* ErB2C (Pmma, No. 51): PET-OMat-S (machine-learned potential) lowest zone-centre optic mode frequency (negative when imaginary) 116.7 1/cm
* Tl2Ba2O5 (Ima2, No. 46): PBEsol formation enthalpy -1.7 eV atom⁻¹